Computed values

With r2SCAN+rVV10 on rescaled PBEsol geometries, we obtain for the close-packed ledges of alternating A and B character on the (0001) surface plane of elemental ruthenium (space group P63/mmc, no. 194) (vicinal (0 1 -1 12), 14.0 Å terraces, step height 1 ML, no reconstruction, avg. of 2 alternating steps) (remark: such dipoles came out smaller than the few measured ones) a step dipole moment per period (positive if it lowers the work function) of 0.202 D.
With r2SCAN+rVV10 on rescaled PBEsol geometries, we obtain for the surface step with line direction [3-31] on the (110) plane of moly disilicide (C11b structure, unreconstructed, one layer high, from the vicinal (4 3 -3) surface with terraces 7.9 Å wide) (remark: such dipoles came out smaller than the few measured ones) a step dipole moment per period (positive if it lowers the work function) of -0.031 D.
Calculations on the step along [011] on the Al-ended (100) surface of NiAl (space group Pm-3m) (unreconstructed, one layer high, from the vicinal (3 -1 1) surface with terraces 6.1 Å wide, third lowest-energy edge termination in PBEsol at midway chemical potentials, whose least coordinated atom is Al with 4 neighbours, with 1 more Al atom per period than the crystal and its terraces would have) with LDA on rescaled PBEsol geometries (remark: such dipoles came out smaller than the few measured ones) yield a step dipole moment per period (positive if it lowers the work function) of -0.255 D.
Calculations on the close-packed A-type ledge, whose riser is a square microfacet, on the (111) face (nitrogen termination) of titanium(III) nitride (space group Fm-3m, no. 225) (single-height step on vicinal (335) with 9.5 Å wide terraces, no reconstruction, PBEsol lowest-energy edge at midpoint chemical potentials, minimum coordination number 3 at N, N-deficient by 0.33 atoms per repeat unit with respect to the bulk and terraces) with GGA-PBEsol (remark: such dipoles came out smaller than the few measured ones) yield a step dipole moment per period (positive if it lowers the work function) of 1.007 D.
With GGA-PBEsol, we obtain for the loosely packed step along the [11-2] direction on the (111) facet of cobalt disilicide (fluorite structure, unreconstructed, full Si-Co-Si trilayer termination, single-layer step on vicinal (153), terrace width 5.6 Å, most stable edge in PBEsol at midpoint chemical potentials, lowest-coordinated edge atom 5-fold Si, 1 excess Si per period relative to bulk and terraces) (remark: such dipoles came out smaller than the few measured ones) a step dipole moment per period (positive if it lowers the work function) of 0.259 D.
With RPBE on rescaled PBEsol geometries, we obtain for the surface step with line direction [1-11] on the (110) plane of ruthenium monoaluminide (space group Pm-3m, no. 221) (one atomic layer in height, derived from (6 5 -1) without reconstruction, steps separated by terraces of width 13.4 Å) (remark: such dipoles came out smaller than the few measured ones) a step dipole moment per period (positive if it lowers the work function) of 0.076 D.
Calculations on the loosely packed step along the [11-2] direction on the (111) facet of copper (space group Fm-3m, no. 225) (one atomic layer in height, derived from (465) without reconstruction, steps separated by terraces of width 12.6 Å) with r2SCAN+rVV10 on rescaled PBEsol geometries (remark: such dipoles came out smaller than the few measured ones) yield a step dipole moment per period (positive if it lowers the work function) of 0.311 D.
With LDA on rescaled PBEsol geometries, we obtain for the A step (close-packed, with a square microfacet) on the (111) surface of NiSi2 (fluorite structure, unreconstructed, terrace ending in a whole Si-Ni-Si layer, one layer high, from the vicinal (223) surface with terraces 15.4 Å wide, third lowest-energy edge termination in PBEsol at midway chemical potentials, whose least coordinated atom is Ni with 4 neighbours, with 1 fewer Si atom per period than the crystal and its terraces would have) (remark: rough, as it depends on the slab's thickness; such dipoles came out smaller than the few measured ones) a step dipole moment per period (positive if it lowers the work function) of 0.002 D.
Calculations on the surface step with line direction [1-10] on the (110) plane of tungsten silicide (C11b structure, unreconstructed, one layer high, from the vicinal (2 2 -1) surface with terraces 15.6 Å wide, lowest-energy edge termination in PBEsol at midway chemical potentials, whose least coordinated atom is Si with 5 neighbours, with 1 more Si atom per period than the crystal and its terraces would have) with RPBE on rescaled PBEsol geometries (remark: rough, as it depends on the slab's thickness; such dipoles came out smaller than the few measured ones) yield a step dipole moment per period (positive if it lowers the work function) of -0.103 D.